Computed values

OH-terminated amorphous SiO₂ (4.1 OH nm⁻²), band of the bend of OH bonded to Si (mixed with the motion of the slab's own bonds; the 3rd highest in wavenumber of 3 such; one mode per cell) at the reacting site before the step O-H* + O-MoOCl3* → (O)2MoOCl2* + HCl (earlier: MoOCl4 binds at O-H and loses Cl as HCl), cell covering 1.5 square nanometres
functional: DFT (PBEsol)
remark: not checked against measurements; one small patch, and a learned potential made the glass; rough, from few k-points
absolute IR intensity A per cell (E ∥ surface, both directions summed): 100 km/mol

In-Ga-O in the amorphous phase (In:Ga at. ratio 1:1), Ga atom (neighbours O at 1.95, 1.95, 1.97 and 1.97 Å; H at 1.55 Å; nearest metal In at 2.82 Å; 1.55 Å from the defect) at interstitial H (charge -1; as H on metal; nearest metals Ga at 1.5 Å, In at 2.0 Å, In at 2.8 Å, Ga at 3.1 Å and In at 3.5 Å)
functional: r2SCAN ΔSCF
remark: not checked against measurements; a learned potential made the glass; usually not the lowest form at this charge; without the cell's charged background, about 0.2 eV higher per unit of positive charge
XPS chemical shift ΔEb of the Ga 2p level relative to its mean in the defect-free film: -0.26 eV

MgZnO2 (Pmc21) with Ga on 6.25% of the Zn sites (1.3×10²¹ cm⁻³), ordered alloy, periodic array of neutral dopants, at the undoped r2SCAN lattice, no spin-orbit coupling
functional: TASK on r2SCAN geometries
remark: the same calculation in HSE06 missed its lab check
computed ΔEg on doping (host-like band edges): -0.147 eV

reactant complex of the gas-phase protolysis Cu(dmap)2 + (CH3)2NNH2 → Cu(CH3N(CH3)NH)(dmap) + Hdmap, doublet; Hdmap: 1-dimethylamino-2-propanol, dmap: 1-dimethylamino-2-propoxide
functional: ωB97X-D3(BJ)
ΔS(298 K, 1 bar) relative to separated reactants: -192.0 J/(mol K)
Hirshfeld charge of the first reactant fragment: -0.05 e
net unpaired spin population on the atoms from the first reactant: 0.98

MoO2I2 adsorbed on Mo(321) precovered with 10.8 O per nm², 1.11 nm² cell
functional: r2SCAN+rVV10//rev-vdW-DF2
remark: the same calculation in rev-vdW-DF2 missed its lab check on clean surfaces; the layer rearranges into a higher form than its reference, and a lower one may exist; it may split as it lands
adsorption energy ΔE_ads (exothermic negative): -4.07 eV
change in adsorbate binding energy from the clean surface (positive = weakened, negative = strengthened): 3.75 eV

the gas-phase ligand exchange SiF4 + BBr3 → SiBrF3 + BBr2F
functional: ωB97M-V//ωB97X-D3(BJ)
Eckart tunneling correction factor for the highest transition state at 100 °C: 1
Eckart tunneling correction factor for the highest transition state at 200 °C: 1
Eckart tunneling correction factor for the highest transition state at 300 °C: 1
Eckart tunneling correction factor for the highest transition state at 400 °C: 1

gas-phase metathesis reaction between Zr(N(CH₃)₂)4 and SiH₂Cl₂ yielding Zr(N(CH₃)₂)3Cl plus SiH₂ClN(CH₃)₂
functional: r2SCAN-D4//ωB97X-D3(BJ)
remark: not checked against measurements
H(products) − H(reactants) at 298 K: -99.7 kJ/mol

TaN (space group P-6m2), free-standing 0.72 nm thick (0001) film, 5 atomic layers, both faces Ta-terminated, with 6.7 F atoms/nm² adsorbed in an ordered layer on the top face, 300 K, current along [1-100]
functional: PBEsol + non-self-consistent spin-orbit coupling on rescaled r2SCAN geometries
remark: not checked against measurements; functionals differ widely on its moments
ballistic electrical conductance per unit transverse length: 4.38 G₀/nm
ballistic conductance per unit area: 0.472 ×10¹⁵ S/m²
Sharvin conductance per unit area relative to the bulk value: 24.9
conductivity normalised by its bulk value at the same constant τ: 24.4
ballistic conductance relative to the clean film along the same crystal direction: 0.543

the reaction SiH3Cl* → SiH3* + Cl* on Ni-terminated δ-Ni2Si(100) (axes b < a < c) precovered with 5.7 Cl per nm², 1.05 nm² cell
functional: harmonic transition-state theory on r2SCAN+rVV10//rev-vdW-DF2
remark: the same calculation in rev-vdW-DF2 missed its lab check on clean surfaces' barriers; the barrier may be too high, as the path starts above the reactants' lowest state
base-10 logarithm of the per-site reverse rate constant in s⁻¹ at 300 °C and unit coverages: 7.5
log10 of the reactive sticking probability at 300 °C, assuming no blocking by the layer: 0.0

In vacancy close to the interface between Al₂O₃ and the cation-terminated (001) surface of In₀.₅Ga₀.₅As, 3.3 Å into the In0.5Ga0.5As from interface 2, the lower cation-terminated (001) face of In0.5Ga0.5As against Al2O3, at a site bonded to 4 As
functional: hybrid DFT (HSE06)
remark: one site in one model; one charge is only metastable; the defect moves or rebonds away from this site; not converged with the cell's size; this method missed its lab check
(+3/+2) charge transition level above the VBM of In₀.₅Ga₀.₅As: 0.87 eV
(+3/+2) charge transition level below the CBM of In₀.₅Ga₀.₅As: -0.35 eV
Fermi level above the amorphous Al₂O₃ VBM at which charge states +3 and +2 have equal formation energy: 2.78 eV
separation between the amorphous Al₂O₃ conduction-band edge and the +3/+2 trap level, EC − Et: 2.65 eV

aluminium nitride, substitutional Ti impurity at the Al site paired with a substitutional O impurity at the N site, charge -1, spin 3/2, about C1 symmetry, nucleus: Al with 3 N at 1.90 to 1.95 Å and 1 O at 1.91 Å, 2.85 Å from the atom with the most spin
functional: r2SCAN on HSE06 geometries
aluminum-27 nuclear quadrupole coupling eQV_zz/h: 5.98 MHz
net unpaired spin inside the atomic Voronoi polyhedron: 0.203 electrons

F-terminated monoclinic HfO₂(001) (7.6 bridging F/nm²), Cl atom (bonded to Zr, and to Hf of the surface; one of 2 alike) of intact adsorbed ZrCl4, coverage 0.95 × 10¹⁴ cm⁻²
functional: PBEsol ΔSCF on r2SCAN+rVV10 geometries
remark: its lab check passed, but had no case like this; one of several forms of this termination; the surface is metastable, as it has a lower form
EB(Cl 2p3/2) (adsorbate-free surface E_vac = 0, calibrated to one experimental line): 204.68 eV